DFT results

amorphous InGaZnO4, O atom (neighbours Zn at 1.89 Å (which has 4 O), Ga at 1.97 Å (6 O), In at 2.19 Å (6 O), In at 2.34 Å (7 O); 2.52 Å from the defect) at interstitial H (charge 0; as H on metal; nearest metals Zn at 1.8 Å, Zn at 2.3 Å, In at 3.2 Å, Ga at 3.2 Å and In at 3.3 Å) by r2SCAN meta-GGA (remark: a learned potential made the glass; the structure isn't a minimum in HSE06; this form is never the stable one in HSE06) -> l = 0 component of the spin population in the atom's PAW augmentation sphere 0.004 electrons, l = 1 projected spin population in the atom's PAW augmentation sphere 0.100 electrons
amorphous Ga2O3, Ga atom (neighbours O at 1.84, 1.85, 1.86 and 1.87 Å; nearest metal Ga at 2.93 Å; 2.75 Å from the defect) at interstitial H (charge 0; as H on metal; nearest metals Ga at 1.8 Å, Ga at 2.3 Å, Ga at 2.7 Å, Ga at 3.0 Å and Ga at 3.0 Å) by HSE06 on r2SCAN geometries (remark: a learned potential made the glass; this form is never the stable one in HSE06) -> l = 0 component of the spin population in the atom's PAW augmentation sphere -0.003 electrons, l = 1 projected spin population in the atom's PAW augmentation sphere -0.004 electrons, on-site d spin population (PAW sphere) 0.002 electrons